[EAM (force field)] Ni5PtFe2 (Pmm2, #25): lowest ω_opt(Γ) (< 0 if imaginary) = 64.73 1/cm
[r²SCAN] half-Heusler PtLuSb (F-43m, #216): lowest ω_opt(Γ) (< 0 if imaginary) = 134.6 1/cm
[GGA-PBE] Sr2HfPbO6 (Fm-3m): lowest ω_opt(Γ) (< 0 if imaginary) = -177.8 1/cm
[r²SCAN] TaTiC2 (Pmmn, #59), under uniaxial strain of +2.4% in the [100] direction: lowest ω_opt(Γ) (< 0 if imaginary) = 115.1 1/cm
[Stillinger-Weber (force field)] ordered MoS0.5Se1.5, two-dimensional crystal, isotropic in-plane strain of +2.25%: lowest ω_opt(Γ) (< 0 if imaginary) = 122.8 1/cm
[SevenNet-l3i5 (machine-learned potential)] Ti2ScKO6 (P4/mmm, #123): lowest ω_opt(Γ) (< 0 if imaginary) = -272.0 1/cm
[MACE-MPA-0 (machine-learned potential)] BaAl2TiO6 (P21/m): lowest ω_opt(Γ) (< 0 if imaginary) = -208.3 1/cm
[PET-OMat-S (machine-learned potential)] GaIn2AsSb2 (Imm2, #44), under biaxial strain of +3.6% in the (010) plane, other dimensions fixed: lowest ω_opt(Γ) (< 0 if imaginary) = 45.84 1/cm